DFT results

Within LDA, SrLaGe4 (I-4m2, No. 119) is found to have an E_form of -0.63 eV atom⁻¹.